Computed values

Within HSE06+D3(BJ), MoTa4S3Se7 in R3m is found to have a D(E) averaged from about 0.4 eV below to about 0.4 eV above EF of 0.444 states/eV per atom. Within r2SCAN-L, SrCaPt2SiGe5 in Amm2 is found to have a D(E) averaged from about 0.4 eV below to about 0.4 eV above EF of 0.327 states/eV per atom. The point defect As(O) (next to 2 Mo and 1 Zn) in Mo3Zn2O8 in P63mc (1 out of 16) was studied in DFT-PBEsol (remark: doubtful: the cells may differ in a second way, such as a distortion that only some of them made, so their differences needn't come from the stated change), where its D(E) averaged from about 0.4 eV below to about 0.4 eV above EF equals 0.177 states/eV per atom. Ga7MgBa2 in P-4m2 was studied in hybrid DFT (HSE06), where its D(E) averaged from about 0.4 eV below to about 0.4 eV above EF equals 0.247 states/eV per atom. Within BEEF-vdW, the point defect Ti(Ca) in LaMg2Ca in Fm-3m (1 out of 8) is found to have a D(E) averaged from about 0.4 eV below to about 0.4 eV above EF of 0.966 states/eV per atom, a spin polarization near the Fermi level of 1.19 %, a net magnetic moment of the simulation cell (spin only) of 2.07 Bohr magnetons and a maximum site-projected spin moment of 1.372 Bohr magnetons. Within SCAN+rVV10, C substituting for N in Ba2PdCuN in P4/mmm (1 in 6) is found to have a D(E) averaged from about 0.4 eV below to about 0.4 eV above EF of 0.284 states/eV per atom. Au3Sb2 in R-3m was studied in hybrid DFT (HSE06), where its D(E) averaged from about 0.4 eV below to about 0.4 eV above EF equals 0.384 states/eV per atom. Within DFT-PBEsol, the point defect V(Nb)^{×} (next to 5 Nb and 3 Ta) in Nb5Ta2 in C2/m (28-atom host supercell) is found to have a D(E) averaged from about 0.4 eV below to about 0.4 eV above EF of 1.267 states/eV per atom.